crystal & space group & system & functional & remark & result \\
\hline
Cu3Au-type Pd3Pb & - & structure optimized with r2SCAN & r2SCAN + Boltzmann transport with a constant mean free path & not checked against measurements & Δρ_⊥/ρ_0 (orbital, averaged over three axes, Bλ = 100 T·nm) 3.4 %; Δρ_⊥/ρ_0 (orbital, averaged over three axes, Bλ = 1000 T·nm) 120 %; orbital Δρ/ρ (B ∥ I, three-axis average, Bℓ = 100 T nm) 1.4 %; orbital Δρ/ρ (B ∥ I, three-axis average, Bℓ = 1000 T nm) 13 % \\
isolated neutral Si–Cd atom pair & - & zero of energy at infinitely separated atoms, lowest electronic state obtained & scalar-relativistic r2SCAN & not checked against measurements & V(r = 0.5 Å) 1253.1 eV; V(r = 0.6 Å) 722.8 eV; V(r = 0.7 Å) 446.0 eV; V(r = 0.8 Å) 280.9 eV; V(r = 0.9 Å) 172.4 eV; V(r = 1 Å) 107.1 eV \\
gas-phase dissociative ionization e⁻ + nPrCHO → CH3CH2CH2CO⁺ + H + 2 e⁻ & - & parent molecule: butanal & r2SCAN-D4//ωB97X-D3(BJ) & - & 0 K thermochemical threshold energy 10.32 eV \\
monoclinic hafnia & - & Ta-C pair (Ta_Hf–C_O), charge +3, at a 3-fold site of O, C1 symmetry, local vibrational mode: the only one, mainly a stretch of Ta-C & RPBE at r2SCAN's lattice & its lab check passed, but had no case like this; the structure may be metastable in r2SCAN & harmonic vibrational wavenumber 909 cm^-1 \\
sublimation Al(tmeda)H3(s) → Al(tmeda)H3(g) & - & chain-like P21/c structure with a 4-formula-unit primitive cell & r2SCAN+rVV10//rev-vdW-DF2 & the same calculation in rev-vdW-DF2 missed its lab check on differences between like compounds & sublimation energy excluding zero-point and thermal contributions 125.5 kJ mol⁻¹; enthalpy of sublimation at 298 K 118.2 kJ mol⁻¹ \\
amorphous oxide of Ga and Zn in the atomic ratio 1:1 & - & Zn atom (with a share of the trapped electrons; neighbours O at 1.98, 1.98 and 2.29 Å; nearest metal Zn at 2.51 Å; 2.93 Å from the defect) at interstitial H (charge -1; as a hydroxyl; nearest metals Ga at 2.3 Å, Zn at 2.5 Å, Zn at 2.8 Å, Zn at 2.9 Å and Zn at 3.0 Å) & LAK ΔSCF on r2SCAN geometries & not checked against measurements; a learned potential made the glass; metals trap two of the electrons, and in HSE06 such forms are almost never as stable as charge +1; includes a lasting rearrangement of the glass; without the cell's charged background, about 0.2 eV higher per unit of positive charge & Zn 2p XPS binding energy shift vs. the mean over Zn atoms in the defect-free film 0.05 eV \\
clean wurtzite ZnO(10-10) surface & - & reaction Zn* + 2 Hacnac(g) → Zn vacancy holding 2 H + Zn(acnac)2(g) (acnac = 4-iminopent-2-en-2-olate) at a top Zn atom (originally bonded to 3 O), 1.34 nm² surface cell & r2SCAN+rVV10 & this method missed its lab check on which materials etch & energy of the overall reaction per atom removed -0.77 eV \\
bare MgO(100) surface & - & reaction MoO2Cl2 → MoO2Cl* + Cl* (dissociative adsorption), 1.41 nm² surface cell & r2SCAN+rVV10 & - & change in zero-point energy on adsorption, before reaction 0.03 eV \\
ZB gallium(III) arsenide & - & C interstitial (C_i), q = +1, S = 1/2, approximately C_2v symmetry & r2SCAN on HSE06 geometries & - & net unpaired spin on all arsenic atoms combined 0.14 electrons; net unpaired spin on all carbon atoms combined 0.69 electrons; net unpaired spin on all gallium atoms combined 0.17 electrons \\
bare monoclinic WO3(001) & - & ordered monolayer of the carboxylic acid C12H24O2 (R-COOH → RCOO* + H*, R = undecyl, H* on a surface anion), 3.69 molecules per nm², 2 per cell & optB88-vdW on rev-vdW-DF2 geometries & not checked against measurements; protons moved, so the layer isn't quite the equation's product & reaction energy per molecule relative to the uncoated surface and gas-phase molecules (negative = favorable) -2.63 eV \\
isolated neutral As–Os atom pair & - & lowest-energy electronic solution found, classical scattering integral over the repulsive part of the pair potential, energy as E_CM & scalar-relativistic PBE0 & not checked against measurements & σ_m at 100 eV 4.67 Å²; σ_m at 300 eV 3.05 Å²; σ_m at 1000 eV 1.72 Å²; σ_m at 3000 eV 0.967 Å² \\
(001)-oriented SrRuO3/P4mm-PbTiO3/SrRuO3 heterostructure with RuO2-terminated electrodes under short-circuit boundary conditions & - & 17 cation planes thick, ending in PbO, cubic perovskite SrRuO3 strained to fit the film, abrupt single-domain model, with Ba in place of all the outermost cations at its top interface, polarized away from the top interface & PBEsol with a finer k-mesh on r2SCAN+rVV10 geometries & the same calculation in HSE06 missed its lab check; sensitive to spin; a band edge is near the Fermi level in r2SCAN+rVV10, so carriers may spill into the film & electron injection barrier at the electrode from which the polarization points away 1.26 eV; n-type Schottky barrier with polarisation pointing towards the interface -0.03 eV; hole Schottky barrier height with polarization pointing away from the interface 0.36 eV; depth of the valence-band maximum below the electrode Fermi level (P toward the interface) 1.65 eV \\
Al3Sc & Pm-3m & C trapped at a vacancy of Al & PBEsol on rescaled r2SCAN geometries & not checked against measurements & base-10 logarithm of the number of vacancies per host atom needed to bind half of the carbon atoms at 100 °C -1.7; base-10 logarithm of the number of vacancies per host atom needed to bind half of the carbon atoms at 400 °C -1.3; base-10 logarithm of the number of vacancies per host atom needed to bind half of the carbon atoms at 800 °C -1.1 \\
a-InGaZnO (In:Ga:Zn = 5:1:6) & - & In atom (neighbours O at 2.07, 2.08 and 2.10 Å; H at 1.71 Å; nearest metal In at 3.15 Å; 1.71 Å from the defect) at an O vacancy holding one H (charge +1; as H on metal; the missing O was bonded to 4 In; nearest metals In at 1.9 Å, In at 2.3 Å, In at 2.3 Å, In at 2.4 Å and In at 3.8 Å) & HSE06 on r2SCAN geometries & such values missed their lab check, which had only other elements; a learned potential made the glass & indium-115 quadrupolar coupling C_Q -383 MHz; electric field gradient asymmetry parameter 0.80 \\
surface step cyclo[CH(SiH3)CHCHCHCH]* → cyclo[CH(SiH2)CHCHCHCH]* + H* on the Ru/Si-terminated CsCl-type RuSi(110) surface & - & - & rev-vdW-DF2 & this method missed its lab check; it probably has a faster way to split & activation energy from the adsorbed reactant 0.27 eV; TS energy vs. gas-phase reactant -2.20 eV \\
rutile (titania) & - & H-H pair (H_i–H_i), charge +2, C1 symmetry, local vibrational mode: the highest of 4, mainly a stretch of O-H & PBEsol at r2SCAN's lattice & the perfect host has unstable modes in r2SCAN & harmonic vibrational wavenumber 3307 cm^-1 \\
atomic F adsorbed on bare θ-TaN(0001), ending in Ta & - & adsorbate density 1.12 nm^-2 & vdW-DF2 & the surface is metastable, as it has a lower form & shortest bond length between an F atom of the adsorbate and an Ta atom of the surface 2.25 angstrom \\
cubic nickel disilicide (NiSi2) & Fm-3m, no. 225 & (3 3 1) surface, outer planes as cut: Si/Si/Ni/Si at depths of 0.0/0.6/0.9/1.2 Å & rev-vdW-DF2 & not checked against measurements; in this method the crystal is unstable against its neighbouring phases & specific surface energy (at mid-range chemical potentials) 1.44 J m⁻²; specific surface energy (Si-poor limit) 1.43 J m⁻²; specific surface energy (Si-rich limit) 1.44 J m⁻² \\
WF4 + F⁻ channel of DEA to gaseous WF5 & - & - & B2GP-PLYP-D3(BJ)//ωB97X-D3(BJ) & not checked against measurements & 0 K thermochemical threshold energy 1.29 eV \\
amorphous AlOF & - & ligand transfer F* + SiCl4 → Cl* + SiFCl3, which hands Cl to a top Al atom (originally bonded to 4 F and 2 O), 1.39 nm² surface cell & r2SCAN+rVV10 & one site of one small amorphous model; the starting site has a lower form & zero-point correction to the activation barrier from the adsorbed state -0.01 eV; zero-point energy correction to the transition-state energy, relative to the separated reactants 0.01 eV; ZPVE correction to the adsorption energy before reaction 0.02 eV; zero-point energy correction to the reaction energy, from separated reactants to separated products 0.00 eV \\
amorphous organosilicate dielectric (SiCOH) averaging 0.33 methyl groups per silicon atom (simulated as Si30C10O55H30) & - & reaction Si-O + H2 → Si-H + H-O of one molecule with one Si-O bond, for one 1.63 Å Si–O bond chosen for its low-energy transition state, attacked Si coordinated by 4 O, leaving O by 2 Si, Si–O–Si angle 126° & r2SCAN+rVV10 & the glass is a bond-switching model & zero-point correction ΔE_ZPE for the intact molecule adjacent to the bond before reaction (vs. isolated molecule and pristine glass) 0.03 eV; ΔZPE‡ relative to the separated gas molecule and glass host 0.10 eV; change in zero-point energy on reaction (from the free molecule and the empty glass) 0.25 eV \\
bare TiN(100) & - & C atom (in CH3O2S; bonded to 3 H and S) of reacted MeSO3H (split into CH3O2S (on Ti) and OH (on Ti)), coverage 0.86 per nm² & r2SCAN on r2SCAN+rVV10 geometries & other products may be lower & Bader charge on C in the ground state -0.19 e \\
Pca2₁ HfO2 with 6.25% Gd on cation sites, compensated by vacancies on 1.56% of O sites & - & (001) film, in-plane biaxial strain -1%, a single quasi-random Hf30Gd2O63 configuration & r²SCAN & not checked against measurements & mean static relative permittivity at constant strain 21.1; out-of-plane static relative permittivity of the film, strain-clamped 22.4; mean optical dielectric constant 4.67; static k value along the long a-axis at fixed strain 18.6; static dielectric tensor component ε_22 at constant strain 22.1; low-frequency dielectric constant along [001], the polar axis, at constant strain 22.4 \\
an isolated pair of neutral Mg and Rh atoms & - & lowest electronic state found, relative to the separate atoms & scalar-relativistic Hartree-Fock & not checked against measurements & V(r = 0.5 Å) 1045.8 eV; V(r = 0.6 Å) 590.2 eV; V(r = 0.7 Å) 357.5 eV; V(r = 0.8 Å) 225.8 eV; V(r = 0.9 Å) 145.0 eV; V(r = 1 Å) 93.15 eV \\
CH3CH(CH3)CH3 adsorbate on γ-phase TiAl(110) with Al termination & - & - & rev-vdW-DF2 & this method missed its lab check on binding energies & G_ads (harmonic), 10 Pa, 200 °C 0.75 eV; G_ads (harmonic), 10 Pa, 300 °C 0.96 eV; G_ads (harmonic), 10 Pa, 400 °C 1.17 eV \\
the gas-phase reaction Os(CO)4 → Os(CO)3 + CO & - & - & PBE0-D3(BJ) & - & d_reactant(Os-C), leaving ligand 1.934 angstrom; total Wiberg-Mayer bond order to the leaving ligand 0.93; inverse compliance constant of the breaking bond 283 N/m; Bader charge of the leaving ligand in the reactant -0.18 e; electronic dissociation energy to unrelaxed fragments 246 kJ mol⁻¹ \\
a-SiO2 with a surface OH coverage of 4.1 per nm² & - & reaction O-[C3H9Si]* + Hf(MeCp)2Me(OMe) → O-Hf(MeCp)2(OMe)* + [C3H9Si]Me (Hf(MeCp)2Me(OMe) = methoxo(methyl)bis(methylcyclopentadienyl)hafnium) at a full inhibitor layer of (dimethylamino)trimethylsilane (bound by SiMe3(NMe2) + H* → SiC3H9* + C2H7N; 2.8 per nm²), less one molecule per cell,, 1.45 nm² supercell & rev-vdW-DF2//r2SCAN+rVV10 & not checked against measurements; an unconfirmed saddle; one patch of a glass that a learned potential made; the slab has a lower form & transition-state energy referenced to the reactants at infinite separation 1.37 eV; E_TS − E_IS, with the adsorbed state as initial state (IS) 2.23 eV \\
a regular Ga-O bond near the interface of amorphous HfO2 on amorphous InGa3Zn2O8 & - & 1.6 Å into the amorphous InGa3Zn2O8 from interface 2, total charge 0, reaction: among the atoms of Ga-O + H2, a step that breaks Ga-O, In-O, In-O, Hf-O, Hf-H and H-H and forms In-H, O-Hf and O-H & r²SCAN & one path at one site in one model; the products have a lower arrangement; not checked against measurements & E_FS − E(site⁰) − E(H2, gas) 1.88 eV \\
4H-silicon carbide & P63mc, no. 186 & vacancy-F pair (V_Si–F_C), 4H polytype, charge +2, spin 3/2, on the hexagonal site of Si and the quasi-cubic site of C, about Cs symmetry, nucleus: Si with 4 C at 1.85 to 1.90 Å, 1.85 Å from the atom with the most spin, mean of 2 alike, the lower in isotropic coupling's size of 2 such & HSE & a state with opposed spins is lower; not HSE06's ground state; the isotropic part lacks core polarization & ²⁹Si A-tensor principal component of least magnitude 10.9 MHz; ²⁹Si hyperfine parameter A_2 (principal values ordered by magnitude) 11.0 MHz; largest-magnitude principal component of A(²⁹Si) 11.3 MHz \\
an O vacancy near the interface of amorphous Al2O3 on amorphous SiO2 & - & 1.2 Å into the amorphous Al2O3 from interface 1, total charge 0, reaction: the O vacancy + H2 → 2 H on its cations & r²SCAN & one path at one site in one model; not checked against measurements & forward activation energy 0.25 eV; reverse barrier 2.70 eV; energy of the final state relative to the initial state -2.45 eV \\
gas-phase reaction Hf(CH3O)3Cp + B(OH)(OSiH3)2 → Hf(OB(OSiH3)2)(CH3O)2Cp + CH3OH & - & second reactant: a molecular model of boron's hydroxyl; surface modeled: silica & ωB97X-D3(BJ) & - & reacting Hf-O bond length in reactant 1 1.94 angstrom; Mayer bond order in reactant 1 of the Hf–O bond involved in the reaction 1.02; Hirshfeld charge q_Hf in reactant 1 0.73 e; reacting H-O bond distance in reactant 2 0.96 angstrom; H–O Mayer bond order in the second reactant (reacting bond) 0.91 \\
hexagonal La2O3 & P-3m1 & C on La's site, charge +3, spin 1, about C1 symmetry, nucleus: La with 7 O at 2.35 to 2.77 Å, 2.77 Å from the atom with the most spin & DD-PBE0 on HSE06 geometries & a lower, rearranged state exists; not fully relaxed & site spin magnetisation (Voronoi-cell integration) -0.008 electrons \\